Simulation summary

non-crystalline InGaZnO4, reaction Zn-O + H2O → Zn-OH + H-O of one molecule with one Zn-O bond, at one 1.89 Å bond picked as typical, with the attacked Zn bonded to 4 O, and the leaving O to 2 Ga and 1 Zn at angles of 114° and 128° to the bond, at the transition state
functional: r2SCAN+rVV10
remark: a learned potential made the glass; other bonds change too; the attacked bond doesn't fully break
Bader effective charge of the Zn being attacked: 1.27 e
Bader charge q(O) of the leaving atom: -1.28 e
Bader charge on the O atom of the molecule: -1.27 e
net Bader charge on the transferring H: 0.62 e